Simulation summary

According to LAK, Sc4SbTeSeS (P2/m) (remark: doubtful: it includes the strain energy of another functional's geometry) has an energy of mixing from Sc4SbTeSe2 and Sc4SbTeS2 in the P2/m structure of -8.205 meV/atom.